Simulation summary

With r²SCAN, we obtain for a neutral Zn-on-Mg antisite defect (ZnMg) in rhombohedral ordered Mg0.5Zn0.5O (space group #166) (28-site supercell, all Δμ = 0 relative to the elemental phases) a formation energy of 3.0 eV.
Calculations on an isolated sheet of orthorhombic PdSe5Ta2 (space group #63) (1 monolayer) with PBE+D3(BJ) yield an energy of cleavage of 0.5 J/m^2.